Task: estimate the GGA-PBEsol result for InAl2Sb3 in I-4m2 (on the lattice of GaAl2Sb3).
Answer: calculated band gap 1.0 eV

Task: estimate the WC result for ZnSnCTe in I212121 (-1% biaxial strain in the (001) plane).
Answer: calculated band gap 0.0 eV